[r²SCAN+rVV10] monoclinic CsThS2F in P21/m: energy of formation = -2.63 eV per atom
[r²SCAN] monoclinic Ca2ZnGa2 in C2/m: mean Bader basin volume (Ca) = 15.3 Å³, mean Bader basin volume (Zn) = 22.5 Å³, mean Bader basin volume (Ga) = 30.7 Å³
[r²SCAN+U shifted to the HSE06 gap] CuCoP2O7 in P1: refractive index at 589 nm (at 45° from a) = 1.70, refractive index at 589 nm (at 48° from a) = 1.84, refractive index at 589 nm (at 36° from b) = 1.88
[r²SCAN] MnPt5Cu2 in I4/mmm: mean Bader basin volume (Mn) = 9.5 Å³, mean Bader basin volume (Pt) = 16.8 Å³, mean Bader basin volume (Cu) = 10.2 Å³